First-principles data

According to r2SCAN+U, IrVO3 (P-1) (remark: the magnetic order is undecided) has a largest atomic moment of 0.91 μB, a magnetisation of 0.23 T, a size of the spin polarisation at Fermi level of 11 % and a lead of parallel spins over the best other order of 0.0 meV per magnetic atom.
At the r²SCAN level, CuHfF2 (P-4) (remark: the magnetic order is undecided) shows a largest atomic moment of 0.20 μB, a magnetisation of 0.02 T and a size of the spin polarisation at Fermi level of 8 %.
At the r2SCAN+U level, AlV2O4 (I41/amd) shows a largest atomic moment of 1.83 μB, a magnetisation of 0.00 T and a size of the spin polarisation at Fermi level of 0.00 %.
At the r2SCAN+U level, NiHf2O5 (P-1) shows a largest atomic moment of 1.68 μB, a magnetisation of 0.00 T and a lead of parallel spins over the best other order of -51 meV per magnetic atom.